Simulation summary

crystal; symmetry; case; functional; remark; result
NiAl (nickel monoaluminide); Pm-3m; K diffusion via vacancies, on the Al sublattice, in a pair with one Al vacancy; r2SCAN; in the lowest pair an atom of Ni has filled the Al vacancy and left its own site empty; "local magnetic moment on K in the most stable configuration 0 μ_B; relaxation volume Ω_rel of the lowest-energy state 7.9 Å³; shortest K-Ni distance in the lowest-energy state 2.56 angstrom; shortest K-Al distance in the lowest-energy state 2.81 angstrom"
NbAl3 (niobium trialuminide); I4/mmm; K diffusion via vacancies, on the Al sublattice, in a pair with one Al vacancy; r2SCAN; -; "magnetic moment of K at the transition state 0 μ_B; transition-state relaxation volume 14.6 Å³; closest K-Nb contact in the saddle-point configuration 2.75 angstrom; closest K-Al contact in the saddle-point configuration 2.81 angstrom"